Task: estimate the r2SCAN+rVV10 result for the Si-for-Al and C-for-N co-substitution pair at the (11-20) 180° domain wall of wurtzite-structure AlN (the armchair inversion boundary, charge 0, defect at (0.333, 0.667, 0) and (0.333, 0.667, -0.5) of the non-polar parent's cell, one defect per 107 Å² of wall).
Answer: shortest bond of Si (at its best place at the wall) 1.78 Å, Bader charge of Si (at its best place at the wall) 3.09 e, shortest bond of C (at its best place at the wall) 1.78 Å, Bader charge of C (at its best place at the wall) -3.06 e, shortest bond of Si (in its preferred domain) 1.79 Å and Bader charge of Si (in its preferred domain) 3.08 e